* bare TiN(100) surface, surface Ti atom (bonded to 5 N, and to Cl of the adsorbate; 0.1 Å below the adsorbate-free surface's top heavy atom; one of 3 alike) beside intact adsorbed BCl3, surface coverage 0.86 nm⁻²: r²SCAN ΔSCF on r²SCAN+rVV10 geometries (remark: its lab check passed, but had no case like this) titanium 2p3/2 core-electron binding energy shift (ΔCEBE) from the same level in the substrate 0.05 eV, ΔBE_initial(Ti 2p3/2) vs. substrate peak 0.17 eV, ΔBE_final(Ti 2p3/2) vs. substrate peak -0.12 eV
* bare (001) surface of C54-TiSi2, surface Ti atom (bonded to 8 Si, and to 5 C of the adsorbate; 0.5 Å above the adsorbate-free surface's top heavy atom) beside intact adsorbed CoCp2, surface coverage 0.64 nm⁻²: RPBE ΔSCF on r²SCAN+rVV10 geometries (remark: its lab check passed, but had no case like this; the thin slab distorts; the surface is metastable, as it has a lower form; partly dissociated, with a bond stretched by over 18%) titanium 2p3/2 core-electron binding energy shift (ΔCEBE) from the same level in the substrate 0.99 eV